First-principles data

Formula; Theory; Remark; Upper bound on log10(k∞/s⁻¹) at 200 °C; Upper bound on log10(k∞/s⁻¹) at 300 °C; Upper bound on log10(k∞/s⁻¹) at 400 °C
gas-phase reaction ScCp2(SMe) → ScCp2 + SMe; a collision-limit estimate on ωB97M(2)//PBE0-D3(BJ); not checked against measurements; -20.2; -13.4; -8.6
gas-phase reaction Te(NH2)2 → Te(NH2) + NH2; a collision-limit estimate on CCSD(T)//PBE0-D3(BJ); not checked against measurements; -7.0; -2.6; 0.4
gas-phase reaction InH2I → InHI + H; a collision-limit estimate on ωB97M(2)//PBE0-D3(BJ); not checked against measurements; -14.8; -9.3; -5.4
the gas-phase reaction [Ga(NMe2)]2 → 2 Ga(NMe2); a collision-limit estimate on ωB97M(2)//PBE0-D3(BJ); not checked against measurements; 9.0; 10.6; 11.7
gas-phase reaction LaBr → La + Br; a collision-limit estimate on PBE0-D3(BJ); "not checked against measurements; a ground state's spin is unsure; spin-orbit coupling is treated only roughly"; -33.9; -25.5; -19.6
gas-phase reaction MoPhF5 → MoF5 + Ph; a collision-limit estimate on r²SCAN-D4//PBE0-D3(BJ); not checked against measurements; 1.9; 5.0; 7.2
gas-phase reaction Hf(NMe2)3(OtBu) → Hf(NMe2)2(OtBu) + NMe2; a collision-limit estimate on r²SCAN-D4//PBE0-D3(BJ); not checked against measurements; -20.1; -13.1; -8.2
gas-phase reaction Ti(OH)(OMe)3 → Ti(OMe)3 + OH; a collision-limit estimate on CCSD(T)//PBE0-D3(BJ); not checked against measurements; -29.3; -20.9; -14.9